Ta2C (P-3m1), fluorine trapped by the carbon vacancy by r2SCAN+rVV10 on rescaled r2SCAN geometries (remark: not checked against measurements) → base-10 logarithm of the number of vacancies per host atom needed to bind half of the fluorine atoms at 100 °C -15.6, base-10 logarithm of the number of vacancies per host atom needed to bind half of the fluorine atoms at 400 °C -9.1, base-10 logarithm of the number of vacancies per host atom needed to bind half of the fluorine atoms at 800 °C -6.2
VC (Fm-3m), one F atom captured by the V monovacancy by RPBE on rescaled r2SCAN geometries (remark: not checked against measurements; run without spin, though r2SCAN would give the crystal moments; the lone vacancy reconstructs, with host C displaced off the lattice sites) → base-10 logarithm of the number of vacancies per host atom needed to bind half of the fluorine atoms at 100 °C -39.5, base-10 logarithm of the number of vacancies per host atom needed to bind half of the fluorine atoms at 400 °C -21.6, base-10 logarithm of the number of vacancies per host atom needed to bind half of the fluorine atoms at 800 °C -13.3